DFT results

harmonic transition-state theory on RPBE//rev-vdW-DF2 gives the reaction MoHCp(CO)3* → MoCp(CO)3* + H* on Mo(110) precovered with 1.7 (Cp) per nm² (supercell area of 1.75 nm²) (remark: an adsorbed state may be short-lived; it may split as it lands; may be too fast, as any rise to the separated fragments isn't counted) a log10 of the forward rate coefficient in s⁻¹ at 200 °C of 13.0, a log10 of the forward rate coefficient in s⁻¹ at 300 °C of 13.0 and a log10 of the forward rate coefficient in s⁻¹ at 400 °C of 13.0.

harmonic transition-state theory on RPBE//rev-vdW-DF2 gives the reaction CHCCH* → CHC* + CH* on Rh(100) a log10 of the forward rate coefficient in s⁻¹ at 200 °C of 3.6, a log10 of the forward rate coefficient in s⁻¹ at 300 °C of 5.2, a log10 of the forward rate coefficient in s⁻¹ at 400 °C of 6.4 and a 300 °C reverse rate constant per site at unit coverages, log10(k/s⁻¹) of -1.5.

harmonic transition-state theory on RPBE//rev-vdW-DF2 predicts that CH3N(CH2)CH3_ads → CH3N(CH2)CH2_ads + H_ads on aluminum-terminated NiAl(100) has a log10 of the forward rate coefficient in s⁻¹ at 200 °C of 1.1, a log10 of the forward rate coefficient in s⁻¹ at 300 °C of 3.1, a log10 of the forward rate coefficient in s⁻¹ at 400 °C of 4.5 and a 300 °C reverse rate constant per site at unit coverages, log10(k/s⁻¹) of -2.2.

harmonic transition-state theory on r²SCAN+rVV10//rev-vdW-DF2 gives the surface reaction CH3CH(CH3)OH* → CH3CH(CH2)OH* + H* on the (111) face of iridium at an initial methylcyclopentadienyl (MeCp) coverage of 1.9 nm⁻² (supercell area of 1.61 nm²) (remark: the same calculation in rev-vdW-DF2 missed its lab check on clean surfaces' barriers; may be too fast, as any rise to the separated fragments isn't counted) a log10 of the forward rate coefficient in s⁻¹ at 200 °C of 6.3, a log10 of the forward rate coefficient in s⁻¹ at 300 °C of 7.3 and a log10 of the forward rate coefficient in s⁻¹ at 400 °C of 7.9.